compound  functional  remark  adsorption energy at the step foot, relative to the free atom (negative = bound) [eV]
single iron adatom at a close-packed step of Pt(100)  PBEsol  the same calculation in r2SCAN+rVV10 missed its lab check on metal adatoms  -5.971
single cobalt adatom at a close-packed step of Nb(110)  RPBE  the same calculation in r2SCAN+rVV10 missed its lab check on metal adatoms; functionals disagree on its spin; the slab's magnetism may be an artefact  -4.356
isolated Pd adatom at the B-type step (triangular microfacet) on Rh(111)  PBEsol  the same calculation in r2SCAN+rVV10 missed its lab check on metal adatoms  -4.497
single Ni adatom at an A step (with a square microfacet) of Cu(111)  RPBE  the same calculation in r2SCAN+rVV10 missed its lab check on metal adatoms  -3.361